Hf3Se4Te2 in C2/m, -1.5% biaxial strain in the (100) plane / LDA / density of states within about 0.2 eV of the Fermi energy: 0.166 states/eV per atom
Hf2 S1 in P63/mmc, no. 194, +2.4% uniaxial deformation along [11-20], cell otherwise fixed / LDA / density of states within about 0.2 eV of the Fermi energy: 0.432 states/eV per atom / ΔE vs. the undeformed cell: 6.424 meV per atom / tension-positive uniaxial stress: 4.914 GPa
hcp Ag / WC / density of states within about 0.2 eV of the Fermi energy: 0.284 states/eV per atom / mean Fermi velocity ⟨vF⟩: 13.39 10⁵ m/s
Ag1 Ru1 in P4/mmm, no. 123 / rSCAN / density of states within about 0.2 eV of the Fermi energy: 1.294 states/eV per atom / mean Fermi velocity ⟨vF⟩: 3.909 10⁵ m/s
Nb2 Si6 W1 in C222, no. 21 / HSE06 / density of states within about 0.2 eV of the Fermi energy: 0.199 states/eV per atom
LaNiSn in P63/mmc / r2SCAN (remark: doubtful: it relaxed to a cell whose proportions differ from the given one's by over 8%) / density of states within about 0.2 eV of the Fermi energy: 1.214 states/eV per atom
rutile VO2 / MS2 / density of states within about 0.2 eV of the Fermi energy: 0.367 states/eV per atom / spin polarization P close to the Fermi level: 100 % / maximum site-projected spin moment: 1.098 Bohr magnetons
Cd1 Ta1 Ti1 in P4/nmm, no. 129 / WC / density of states within about 0.2 eV of the Fermi energy: 0.777 states/eV per atom
Hf2 S2 Se4 Ti1 in P3m1, no. 156, under biaxial strain of -3% in the (0001) plane / r2SCAN+rVV10 / density of states within about 0.2 eV of the Fermi energy: 0.122 states/eV per atom
Au1 Ga2 La1 Zn1 in I-4m2, no. 119 / OFR2 / density of states within about 0.2 eV of the Fermi energy: 0.365 states/eV per atom
Cu3 Ta1 in Pm-3m, no. 221 / HSE12 / density of states within about 0.2 eV of the Fermi energy: 0.746 states/eV per atom / mean Fermi velocity ⟨vF⟩: 3.216 10⁵ m/s / second-order elastic constant C11: 122.5 GPa / second-order elastic constant C12: 170.8 GPa / second-order elastic constant C44: 49.99 GPa
Rh5 Ta3 in Cmmm, no. 65, under biaxial strain of -0.8% in the (001) plane / PBEsol / density of states within about 0.2 eV of the Fermi energy: 0.833 states/eV per atom / ΔE vs. the undeformed cell: 1.750 meV per atom / mean in-plane stress (negative in compression): -2.455 GPa
Y2Au2Sn in Immm / HSE06 / density of states within about 0.2 eV of the Fermi energy: 0.608 states/eV per atom
SrAgGa3 in I4mm / PBEsol / density of states within about 0.2 eV of the Fermi energy: 0.341 states/eV per atom / modulus of rigidity (Hill average): 29.76 GPa / VRH-averaged elastic modulus E: 76.84 GPa / second-order elastic constant C11: 99.44 GPa / second-order elastic constant C12: 25.87 GPa / second-order elastic constant C13: 51.45 GPa
MgScZr2C in P4/mmm / PBEsol / density of states within about 0.2 eV of the Fermi energy: 0.638 states/eV per atom / modulus of rigidity (Hill average): 81.66 GPa / VRH-averaged elastic modulus E: 197.4 GPa / second-order elastic constant C11: 261.8 GPa / second-order elastic constant C12: 50.65 GPa / second-order elastic constant C13: 47.19 GPa
Cu1 Ga1 Ni2 in P4/mmm, no. 123, +4.5% shear, axes [110] and [001] / OFR2 / density of states within about 0.2 eV of the Fermi energy: 0.333 states/eV per atom / ΔE vs. the undeformed cell: 9.010 meV per atom / shear stress component: 5.647 GPa